DFT results

Cs2AgCl7 (#139); BEEF-vdW; volume per atom 34 Å³/atom
La2Si3 (#44); HISS+SOC; volume per atom 25 Å³/atom